DFT results

According to PBE0@PBE, ordered Ge1.5Si1.5N4 (P-6) (biaxial ε∥ = +3.6%, (0001) plane) has a calculated direct gap Eg,dir of 4.214 eV.

At the SCAN level, GeBiSb3Te7 (P3m1) shows a calculated direct gap Eg,dir of 0.321 eV.

According to PBE+SOC, a sheet of TiSSe (constrained to the SnSSe lattice) has a calculated direct gap Eg,dir of 0.238 eV.

According to HSE06@PBE, a sheet of Bi2S3 has a calculated direct gap Eg,dir of 2.039 eV.

At the DFT (LDA) level, a sheet of Al4TeSeS2 shows a calculated direct gap Eg,dir of 1.346 eV.

At the PBE0@PBE level, Mg3PSb (P3m1) (at 6 gigapascals) shows a calculated direct gap Eg,dir of 2.183 eV.

According to PBE0@PBE, ordered AlP0.5As0.5 (R3m) (biaxial ε∥ = -3.6%, (11-20) plane) has a calculated direct gap Eg,dir of 3.227 eV.

According to PW91, ordered Hf0.5Zr0.5O2 (P2_1) (biaxial ε∥ = +1.2%, (001) plane) has a calculated direct gap Eg,dir of 4.122 eV.